Computed values

Ca2AsI in R-3m by r²SCAN+rVV10 -> calculated band gap 1.78 eV
P2O3F4 (2 1 1) surface in Pcca by r²SCAN+rVV10 -> surface energy σ 0.16 J m⁻²
ReRh2Pt2 in I4/mmm by DFT-r2SCAN -> formation energy from the elements -0.12 eV atom⁻¹
Ca2NiGa3 in Cm by DFT-r2SCAN -> volume per atom 19.9 Å3/atom
LiUO3 in R3c by DFT-HSE06 -> calculated smallest direct gap 3.72 eV
Hf2N in Pnnm by DFT-r2SCAN -> formation energy from the elements -1.35 eV atom⁻¹
IrGe2 in Fm-3m by DFT-r2SCAN -> net magnetization 0.00 μB per atom
Cd2As2O7 in Fd-3m by DFT-HSE06 -> calculated band gap 0.73 eV